DFT results

Pmc21 AlGaN2(110) [wurtzite (10-10)] on P21/c Ba2Bi2O5(100) | r²SCAN+rVV10 | work of separation 1.27 J m-2 | minimum interfacial distance 1.86 angstrom | interface dipole barrier 1.52 eV
Pt$_{3}$Fe on top of SiO$_{2}$ | r2SCAN (remark: a learned potential made the glass) | effective gate work function φ$_{m}$,eff 5.110 eV | work function of the separated electrode 5.384 eV | unrelaxed work of adhesion 0.359 J m-2